Fr2KLuI6 (space group #225) by r²SCAN+rVV10 → electron effective mass 1.10 electron masses
K3Np2O5F2 (space group #139) by r²SCAN → electron mass (in the ab plane) 4.5 m_e